{"formula": "palladium diselenide", "case": "thin (11-20)-oriented layer, ~8 Å thick, outermost Pd replaced by Sn", "xc": "HSE06 hybrid DFT", "calculated band-gap energy [eV]": 0.00}
{"formula": "monoclinic Zr4Ta2C5", "sg": "C2/m", "xc": "HSE06 hybrid DFT", "calculated band-gap energy [eV]": 0.00}
{"formula": "tetragonal CaZrP", "sg": "P4/nmm", "xc": "mBEEF", "calculated band-gap energy [eV]": 0.00}
{"formula": "(110)-oriented cubic lithium oxide surface", "sg": "Fm-3m", "case": "14.6 Å thick layer", "xc": "DFT (PBEsol)", "calculated band-gap energy [eV]": 3.55, "expt.": "bulk Li2O (Fm-3m): band gap = 8.0 eV (single crystal)"}
{"formula": "tetragonal Y3Rh2Ag", "sg": "P4/mmm", "xc": "DFT (PBEsol)", "calculated band-gap energy [eV]": 0.00}
{"formula": "MgCuP", "sg": "P63mc", "case": "(11-20) surface, 11.8 Å film", "xc": "sX-LDA", "remark": "doubtful: the cells may differ in a second way, such as a distortion that only some of them made, so their differences needn't come from the stated change", "calculated band-gap energy [eV]": 0.92}
{"formula": "(010)-oriented rhombohedral Pb5S3Te2 surface", "sg": "R-3m", "case": "6.5 Å thick layer", "xc": "SOGGA", "calculated band-gap energy [eV]": 0.00}
{"formula": "(110)-oriented tetragonal ruthenium monoboride surface", "sg": "I41md", "case": "4.0 Å thick layer", "xc": "DFT (PBEsol)", "calculated band-gap energy [eV]": 0.00}
{"formula": "rhombohedral InGaSSe2", "sg": "R3m", "xc": "HSEsol", "calculated band-gap energy [eV]": 1.33}
{"formula": "(11-20)-oriented rhombohedral SnSi3CGe3 surface", "sg": "R3m", "case": "7.6 Å thick layer", "xc": "r2SCAN meta-GGA", "remark": "doubtful: the gap is so narrow that the bands may be crossed or inverted", "calculated band-gap energy [eV]": 0.10}
{"formula": "monoclinic Zr5NbB3C2", "sg": "C2/m", "xc": "r2SCAN+SOC", "calculated band-gap energy [eV]": 0.00}
{"formula": "tetragonal YZrGe", "sg": "I4/mmm", "xc": "r2SCAN+SOC", "calculated band-gap energy [eV]": 0.00}